{"formula": "Mg2ZnTeO6", "sg": "R3, rhombohedral", "xc": "r2SCAN", "energy offset between the first and second valence bands [eV]": 0.10}
{"formula": "HfZnIn", "sg": "P-6m2, hexagonal", "xc": "r2SCAN", "reflectivity at 450 nm [%]": 46, "reflectivity at 550 nm [%]": 47, "reflectivity at 633 nm [%]": 48, "reflectivity at 650 nm [%]": 48}
{"formula": "C7H9ClN4O2", "sg": "P-1", "xc": "r2SCAN+rVV10", "C45 [GPa]": -0.5, "C46 [GPa]": -1.7, "C56 [GPa]": 0.3}
{"formula": "HfZr5Zn4", "sg": "P4/mmm, tetragonal", "xc": "r2SCAN", "ε′(633 nm)": 5.2, "optical dielectric constant (imaginary part, 633 nm)": 25}
{"formula": "K5UBr8", "sg": "I-4, tetragonal", "xc": "r2SCAN+U", "U–Br nearest-neighbor distance [Å]": 3.03, "K–Br nearest-neighbor distance [Å]": 3.23}
{"formula": "VRh6Zn5", "sg": "Cmmm", "xc": "r2SCAN", "reflectivity at 450 nm [%]": 59, "reflectivity at 550 nm [%]": 60, "reflectivity at 633 nm [%]": 60, "reflectivity at 650 nm [%]": 60}
{"formula": "Mg5InGa6", "sg": "Immm, orthorhombic", "xc": "r2SCAN", "enthalpy of formation [eV per atom]": -0.1}
{"formula": "Mn3Sb2", "sg": "R-3m, rhombohedral", "xc": "r2SCAN", "(ρλ)_max (worst transport axis) [×10⁻¹⁶ Ω m²]": 52.4}
{"formula": "Ca3PdP2", "sg": "Pnma, orthorhombic", "xc": "r2SCAN", "bulk elastic modulus [GPa]": 58}
{"formula": "La12YAl3", "sg": "P4/mmm", "xc": "r2SCAN", "enthalpy of formation [eV per atom]": -0.1}
{"formula": "CaYbSbI", "sg": "R3m, rhombohedral", "xc": "r2SCAN+rVV10", "interband contribution to ε2 at 0.5 eV": 5.5, "interband contribution to ε2 at 0.75 eV": 3.7, "interband contribution to ε2 at 1 eV": 3.4, "interband contribution to ε2 at 1.25 eV": 2.1, "interband contribution to ε2 at 1.5 eV": 2.0, "interband contribution to ε2 at 2 eV": 2.7}
{"formula": "BaZn2Al6", "sg": "P4/mmm", "xc": "r2SCAN", "electric field gradient (EFG) Vzz at barium nuclei [×10²¹ V/m²]": 1.26, "(Vxx − Vyy)/Vzz at the Ba site": 0.00, "Ba quadrupolar coupling constant CQ (absolute value) [MHz]": 7.18, "highest NQR transition frequency for Ba [MHz]": 3.59, "electric field gradient (EFG) Vzz at zinc nuclei [×10²¹ V/m²]": -1.82, "(Vxx − Vyy)/Vzz at the Zn site": 0.00}
{"formula": "La2RuGe", "sg": "P21/m, monoclinic", "xc": "r2SCAN", "Ge quadrupolar coupling constant CQ (absolute value) [MHz]": 19.2, "highest NQR transition frequency for Ge [MHz]": 3.15}
{"formula": "La2YNpO8", "sg": "P2/m, monoclinic", "xc": "r2SCAN", "electron effective mass m* [mₑ]": 3.90}
{"formula": "Ti4Rh3Pt2", "sg": "C2/m, monoclinic", "xc": "r2SCAN", "ε′(633 nm)": 7.2, "optical dielectric constant (imaginary part, 633 nm)": 28}
{"formula": "K2AgTaS4", "sg": "Fddd, orthorhombic", "xc": "r2SCAN+rVV10", "electric field gradient (EFG) Vzz at potassium nuclei [×10²¹ V/m²]": 0.79, "(Vxx − Vyy)/Vzz at the K site": 0.61, "K quadrupolar coupling constant CQ (absolute value) [MHz]": 1.15, "highest NQR transition frequency for K [MHz]": 0.608, "electric field gradient (EFG) Vzz at silver nuclei [×10²¹ V/m²]": -5.20, "(Vxx − Vyy)/Vzz at the Ag site": 0.20}